Computed values

Q: What does PBEsol give for B2 CoGa [Pm-3m]?
A: The formation energy is -0.34 eV per atom.
When it is measured, the formation enthalpy is -71 kJ/mol (B2).